Calculated properties

## LaYAl₂O₆ [#121]
LDA results
remark: doubtful: it includes the strain energy of another functional's geometry
formation energy from the elements: -3.7 eV/atom

## Nb₂RuCo [#123]
vdW-DF-cx results
net spin moment: 0.0 μB/atom

## Al3V3P8 [R3]
PET-OMat-S (machine-learned potential) results
B_0: 56 GPa

## Ni2GeTi [Pmmn]
LDA results
remark: doubtful: it includes the strain energy of another functional's geometry
formation energy from the elements: -0.6 eV/atom